With DFT-HSE06, we obtain for TiTe3 (space group P4/mmm) (on the lattice of SnTe3) a calculated band gap of 0.0 eV.